Computed values

MoO2Cl2 adsorbed on a full inhibitor layer of (3-aminopropyl)triethoxysilane (bound by APTES + H* → SiC7H18NO2* + C2H6O; 1.4 per nm²) on amorphous SiO2 with 4.1 OH per nm² (1.45 nm² cell) was studied in transition-state theory on r2SCAN+rVV10 (remark: not checked against measurements; one patch of a glass that a learned potential made; the slab has a lower form; with estimated vibrations), where its molecular desorption activation energy from the local Arrhenius slope at 400 °C equals 0.91 eV, its log₁₀ of the Arrhenius prefactor for desorption of the intact molecule, in s⁻¹, at 400 °C equals 18.4, its common logarithm of k_des in s⁻¹ for the molecularly adsorbed species leaving intact at 250 °C equals 9.6, its common logarithm of k_des in s⁻¹ for the molecularly adsorbed species leaving intact at 400 °C equals 11.5 and its common logarithm of k_des in s⁻¹ for the molecularly adsorbed species leaving intact at 550 °C equals 12.8.
Mo(CO)6 adsorbed on a full inhibitor layer of pyrrole (bound by pyrrole → C4H4N* + ½ H2; 4.6 per nm²) on clean Mo(110) (supercell area of 1.54 nm²) was studied in transition-state theory on optB88-vdW//r2SCAN+rVV10 (remark: not checked against measurements; with estimated vibrations), where its molecular desorption activation energy from the local Arrhenius slope at 250 °C equals 0.59 eV, its common logarithm of k_des in s⁻¹ for the molecularly adsorbed species leaving intact at 150 °C equals 9.4, its common logarithm of k_des in s⁻¹ for the molecularly adsorbed species leaving intact at 250 °C equals 10.8 and its common logarithm of k_des in s⁻¹ for the molecularly adsorbed species leaving intact at 350 °C equals 11.6.
Bis(cyclopentadienyl)ruthenium adsorbed on a full inhibitor layer of bis(dimethylamino)dimethylsilane (bound by SiMe2(NMe2)2 → SiC4H12N* + C2H6N*; 1.1 per nm²), less one molecule per cell, on bare TiN(100) (1.78 nm² cell) was studied in transition-state theory on rev-vdW-DF2//r2SCAN+rVV10 (remark: not checked against measurements; with estimated vibrations), where its molecular desorption activation energy from the local Arrhenius slope at 250 °C equals 0.58 eV, its common logarithm of k_des in s⁻¹ for the molecularly adsorbed species leaving intact at 150 °C equals 9.4, its common logarithm of k_des in s⁻¹ for the molecularly adsorbed species leaving intact at 250 °C equals 10.7 and its common logarithm of k_des in s⁻¹ for the molecularly adsorbed species leaving intact at 350 °C equals 11.6.
MoO2Cl2 adsorbed on bare tetragonal W2N(001), of the β-Mo2N type (1.46 nm² cell) was studied in transition-state theory on r2SCAN+rVV10 (remark: not checked against measurements; the slab has a lower form), where its molecular desorption activation energy from the local Arrhenius slope at 250 °C equals 6.85 eV, its log₁₀ of the Arrhenius prefactor for desorption of the intact molecule, in s⁻¹, at 250 °C equals 19.5, its common logarithm of k_des in s⁻¹ for the molecularly adsorbed species leaving intact at 150 °C equals -62.2, its common logarithm of k_des in s⁻¹ for the molecularly adsorbed species leaving intact at 250 °C equals -46.5, its common logarithm of k_des in s⁻¹ for the molecularly adsorbed species leaving intact at 350 °C equals -36.0 and its common logarithm of k_des in s⁻¹ for the molecularly adsorbed species leaving intact at 450 °C equals -28.3.
Within transition-state theory on rev-vdW-DF2//r2SCAN+rVV10, (cyclopentadienyl)tris(dimethylamido)hafnium adsorbed on a full inhibitor layer of bis(dimethylamino)dimethylsilane (bound by SiMe2(NMe2)2 → SiC4H12N* + C2H6N*; 1.3 per nm²), less one molecule per cell, on bare W(110) (1.48 nm² cell) (remark: not checked against measurements; with estimated vibrations) is found to have a molecular desorption activation energy from the local Arrhenius slope at 250 °C of 1.88 eV, a common logarithm of k_des in s⁻¹ for the molecularly adsorbed species leaving intact at 150 °C of 1.6, a common logarithm of k_des in s⁻¹ for the molecularly adsorbed species leaving intact at 250 °C of 5.9 and a common logarithm of k_des in s⁻¹ for the molecularly adsorbed species leaving intact at 350 °C of 8.8.
Within transition-state theory on optB88-vdW//r2SCAN+rVV10, bis(ethylcyclopentadienyl)ruthenium adsorbed on a full inhibitor layer of (dimethylamino)trimethylsilane (bound by SiMe3(NMe2) + H* → SiC3H9* + C2H7N; 2.7 per nm²) on amorphous WO3 with 4.1 OH per nm² (a model of tungsten's native oxide) (1.46 nm² cell) (remark: not checked against measurements; one patch of a glass that a learned potential made; with estimated vibrations) is found to have a molecular desorption activation energy from the local Arrhenius slope at 250 °C of 0.77 eV, a common logarithm of k_des in s⁻¹ for the molecularly adsorbed species leaving intact at 150 °C of 9.1, a common logarithm of k_des in s⁻¹ for the molecularly adsorbed species leaving intact at 250 °C of 10.9 and a common logarithm of k_des in s⁻¹ for the molecularly adsorbed species leaving intact at 350 °C of 12.0.
Within transition-state theory on ωB97M-V//r2SCAN+rVV10, bis(tert-butylimido)bis(dimethylamido)molybdenum adsorbed on a full inhibitor layer of acetic acid (bound by AcOH + NH2* → C2H3O2* + NH3; 4.3 per nm²), less one molecule per cell, on amorphous Si3N4 with surface densities of 4.3 NH2 and 4.3 NH per nm² (supercell area of 1.16 nm²) (remark: not checked against measurements; one patch of a glass that a learned potential made; the slab has a lower form; with estimated vibrations) is found to have a molecular desorption activation energy from the local Arrhenius slope at 250 °C of 1.00 eV, a common logarithm of k_des in s⁻¹ for the molecularly adsorbed species leaving intact at 150 °C of 7.8, a common logarithm of k_des in s⁻¹ for the molecularly adsorbed species leaving intact at 250 °C of 10.1 and a common logarithm of k_des in s⁻¹ for the molecularly adsorbed species leaving intact at 350 °C of 11.6.
RuO4 adsorbed on a full inhibitor layer of methanesulfonic acid (bound by MeSO3H → CH3SO3* + ½ H2; 5.7 per nm²) on clean Ru(0001) (supercell area of 1.57 nm²) was studied in transition-state theory on r2SCAN+rVV10 (remark: not checked against measurements; each molecule is taken to wait as the bound ion; the adsorbed precursor is ionized, so this holds only at about one per cell; with estimated vibrations), where its molecular desorption activation energy from the local Arrhenius slope at 250 °C equals 1.52 eV, its log₁₀ of the Arrhenius prefactor for desorption of the intact molecule, in s⁻¹, at 250 °C equals 15.4, its common logarithm of k_des in s⁻¹ for the molecularly adsorbed species leaving intact at 150 °C equals -2.7, its common logarithm of k_des in s⁻¹ for the molecularly adsorbed species leaving intact at 250 °C equals 0.8 and its common logarithm of k_des in s⁻¹ for the molecularly adsorbed species leaving intact at 350 °C equals 3.1.